Calculated properties

Within r2SCAN, Ta2Cu [P21/m] is found to have a mean distance from the Ta site to its 14 nearest neighbours of 2.958 Å.